Computed values

formula & space group & theory & square-wire resistivity ρ (w = 8 nm, T = 300 K) [micro-ohm cm] \\
\hline
KHgBi & F$\bar{4}$3m & PBEsol & 155.9 \\
YTcSi & P4/nmm & PBEsol & 53.9 \\
InNbS$_2$ & P$\bar{6}$m2 & PBEsol & 70.8 \\
Zr$_2$TlC MAX phase & - & PBEsol & 21.4 \\
HfH & P4$_2$/mmc & PBEsol & 21.0 \\
SrPd$_3$Be$_2$ & P6/mmm & PBEsol & 7.9 \\
rammelsbergite (NiAs2) & Pnnm & PBEsol & 27.0 \\
PdCu$_2$Zn & P4/mmm & PBEsol & 16.1 \\
Ba2Al2GeSi & Imm2 & PBEsol & 87.3 \\
Na$_3$Tl$_2$ & R$\bar{3}$m & PBEsol & 45.1 \\
YThP$_2$ & P4/mmm & PBEsol & 26.5 \\
ThP & Fm-3m & PBEsol & 20.8 \\